Q: What does r2SCAN give for F diffusion along the Σ9 (114)[1-10] symmetric tilt grain boundary in fcc Rh (remark: this method missed its lab check)?
A: The segregation energy from the Rh lattice interior, most stable bulk site as reference (negative = stable segregation) is -0.87 eV.

Q: What does RPBE give for Ta diffusion along the coincident-site Rh(111)/SiO<sub>2</sub>(0001) heterointerface (O-terminated α-quartz SiO<sub>2</sub>) (13:4 surface unit cells, twist angle 13.9°, in-plane strain in SiO<sub>2</sub> of -1.5% and -1.5%) (remark: the same calculation in r2SCAN missed its lab check; an idealized interface; metastable, as the host can rebuild around the defect)?
A: The segregation energy from the Rh lattice interior, most stable bulk site as reference (negative = stable segregation) is -2.44 eV.

Task: estimate the r2SCAN result for C diffusion along the coincidence interface of Rh(111) with Ti(0001) (matched at 16:13 surface cells, rotated by 13.9°, Ti strained by 1.6% and 1.6%) (remark: this method missed its lab check; an idealized interface; metastable, as the host can rebuild around the defect; the defect probably lies lower away from the interface).
Answer: segregation energy from the Rh lattice interior, most stable bulk site as reference (negative = stable segregation) -0.59 eV

Q: What does r2SCAN give for Li diffusion along the coincidence interface of Rh(111) with Al-terminated α-Al2O3(0001) (matched at 3:1 surface cells, rotated by 30°, Al2O3 strained by -2.2% and -2.2%) (remark: this method missed its lab check; an idealized interface; the cell's two interfaces act on each other across the thin layer)?
A: The segregation energy from the Rh lattice interior, most stable bulk site as reference (negative = stable segregation) is -0.86 eV.